- a 6-layer stack of MoS2 in AbA CaC AbA CaC AbA BcB stacking, sites lettered from the bottom, anions in capitals: r²SCAN+rVV10 van der Waals gap between the facing atomic planes of layers 1 and 2 from the bottom 3.104 Å, van der Waals gap between the facing atomic planes of layers 2 and 3 from the bottom 3.094 Å, van der Waals gap between the facing atomic planes of layers 3 and 4 from the bottom 3.093 Å, van der Waals gap between the facing atomic planes of layers 4 and 5 from the bottom 3.095 Å, van der Waals gap between the facing atomic planes of layers 5 and 6 from the bottom 3.104 Å
- 5-layer stack of H-MoTe2 in AbA BcB CaC BcB CaC stacking, sites labeled bottom to top, uppercase for anions and lowercase for cations: LDA (remark: not checked against measurements) van der Waals gap between the facing atomic planes of layers 1 and 2 from the bottom 3.330 Å, van der Waals gap between the facing atomic planes of layers 2 and 3 from the bottom 3.339 Å, van der Waals gap between the facing atomic planes of layers 3 and 4 from the bottom 3.343 Å, van der Waals gap between the facing atomic planes of layers 4 and 5 from the bottom 3.335 Å
- 6-layer stack of BN in Ab Ca Bc Ca Ab Bc stacking, sites labeled bottom to top, uppercase for anions and lowercase for cations: optB86b-vdW (remark: not checked against measurements) van der Waals gap between the facing atomic planes of layers 1 and 2 from the bottom 3.258 Å, van der Waals gap between the facing atomic planes of layers 2 and 3 from the bottom 3.247 Å, van der Waals gap between the facing atomic planes of layers 3 and 4 from the bottom 3.246 Å, van der Waals gap between the facing atomic planes of layers 4 and 5 from the bottom 3.250 Å, van der Waals gap between the facing atomic planes of layers 5 and 6 from the bottom 3.258 Å